- Cd4ZnSe2Te3 in Imm2, (010) surface, 4.4 Å film: DFT-r2SCAN surface energy per unit area 0.26 J/m^2
- MgPb₂Se₃ (10-10) in No. 164, 3.6 Å film: SG4 CBM depth below vacuum 3.73 eV
- BeHgS₂ in No. 115, Al substituting for Be, 1 in 8: MACE-MPA-0+D3(BJ) (machine-learned potential) substitution energy E_sub 0.05 eV
- Ta5Mo in P4/mmm, (110) surface, 9.2 Å film: DFT-PBEsol N(E) within ~0.2 eV of EF 1.089 states/eV per atom